{"formula": "NbRuRhPt", "sg": "Pmmm", "case": "neutral Ru vacancy, 32-atom cell", "xc": "DFT (LDA)", "DOS within ~0.4 eV of E_F [states/eV per atom]": 0.643}